Simulation summary

Mg2AlSbN4 [Pmn21], -1.5% uniaxial strain along [001] / HSE06 / lattice constant a 6.500 Å / b-axis lattice constant 5.864 Å / c-axis length 5.197 Å / density 4.248 g/cm3 / average distance from each atom to its closest neighbor 1.941 Å / shortest Mg–neighbor distance in the first coordination shell 2.050 Å
h-BN, +1% uniaxial strain along [1-100] / r2SCAN+rVV10 / lattice constant a 2.519 Å / c-axis length 6.536 Å / density 2.309 g/cm3 / average distance from each atom to its closest neighbor 1.447 Å / shortest N–neighbor distance in the first coordination shell 1.447 Å / largest N–ligand distance in the first coordination shell 1.455 Å; vs observed: unstrained BN (hexagonal, graphite-like, P63/mmc): a = 2.504, c = 6.674 Å; unstrained BN (layered, graphite-like, P63/mmc): density 2.25 g/cm³
LaZrAgN [#63], -1% biaxial strain in the (100) plane / r2SCAN / lattice constant a 3.543 Å / b-axis lattice constant 19.45 Å / c-axis length 4.506 Å / density 7.528 g/cm3 / average distance from each atom to its closest neighbor 2.500 Å / shortest Zr–neighbor distance in the first coordination shell 2.259 Å
LaFeN2 [#152] / r2SCAN / lattice constant a 5.544 Å / c-axis length 6.520 Å / density 6.393 g/cm3 / average distance from each atom to its closest neighbor 2.010 Å
87R-SiC [R3m], +1.2% biaxial strain in the (11-20) plane / HSE06 / lattice constant a 3.098 Å / c-axis length 221.3 Å / density 3.174 g/cm3 / average distance from each atom to its closest neighbor 1.889 Å / shortest C–neighbor distance in the first coordination shell 1.888 Å / largest C–ligand distance in the first coordination shell 1.910 Å; vs observed: unstrained SiC (2H, P63mc): density 3.214 g/cm³ (293 K); unstrained SiC (87R, R3m): a = 3.08, c = 219.1 Å
gamma-TiAl / r2SCAN / lattice constant a 2.810 Å / c-axis length 4.066 Å / density 3.871 g/cm3 / average distance from each atom to its closest neighbor 2.810 Å; vs observed: TiAl (tetragonal P4/mmm): a = 2.831, c = 4.067 Å (phase in multiphase Ta-doped Ti-Al alloy, XRD Rietveld refinement); TiAl (γ, L1_0, P4/mmm): density 3.837 g/cm³
CmS2 [P21/m], +0.8% uniaxial strain along [001] / PBEsol / lattice constant a 3.852 Å / b-axis lattice constant 3.841 Å / c-axis length 7.968 Å / density 8.767 g/cm3 / average distance from each atom to its closest neighbor 2.784 Å / shortest Cm nearest-neighbour distance 2.817 Å
V5Te4 [#87], at 1.5 GPa / r2SCAN (remark: doubtful) / lattice constant a 10.13 Å / c-axis length 3.928 Å / density 6.298 g/cm3 / average distance from each atom to its closest neighbor 2.786 Å / shortest V–neighbor distance in the first coordination shell 2.781 Å / largest V–ligand distance in the first coordination shell 2.875 Å
HfZrN2 [#12], +0.5% biaxial strain in the (001) plane / r2SCAN / lattice constant a 14.09 Å / b-axis lattice constant 3.228 Å / c-axis length 6.430 Å / density 10.42 g/cm3 / average distance from each atom to its closest neighbor 2.247 Å / shortest N–neighbor distance in the first coordination shell 2.221 Å
BeCdZnSe3 [#44], -3.6% uniaxial strain along [010] / HSE06 / lattice constant a 3.955 Å / b-axis lattice constant 3.810 Å / c-axis length 17.75 Å / density 5.262 g/cm3 / average distance from each atom to its closest neighbor 2.384 Å / shortest Be–neighbor distance in the first coordination shell 2.266 Å
cubic Laves phase Mg2Gd / PBEsol / lattice constant a 8.507 Å / density 4.441 g/cm3 / average distance from each atom to its closest neighbor 3.181 Å; vs observed: a = 8.575 Å (Cu2Mg type)
BaYSe2F [#123] / HSE06 / lattice constant a 5.576 Å / c-axis length 4.348 Å / density 4.952 g/cm3 / average distance from each atom to its closest neighbor 2.692 Å
Ti5Ru4Al [#123] / r2SCAN / lattice constant a 3.083 Å / c-axis length 15.47 Å / density 7.577 g/cm3 / average distance from each atom to its closest neighbor 2.652 Å
MoWCoNi2Si4 [#1] / r2SCAN / lattice constant a 3.684 Å / b-axis lattice constant 5.582 Å / c-axis length 6.938 Å / density 7.549 g/cm3 / average distance from each atom to its closest neighbor 2.331 Å
C2H8IN [C2/m], at 1.5 GPa / r2SCAN+D3(BJ) / lattice constant a 10.16 Å / b-axis lattice constant 9.462 Å / c-axis length 5.270 Å / density 2.380 g/cm3 / average distance from each atom to its closest neighbor 1.187 Å / shortest H–neighbor distance in the first coordination shell 1.039 Å
Nb2RuPt3Si4 [#115], at 15 GPa / r2SCAN / lattice constant a 3.738 Å / c-axis length 10.38 Å / density 11.27 g/cm3 / average distance from each atom to its closest neighbor 2.412 Å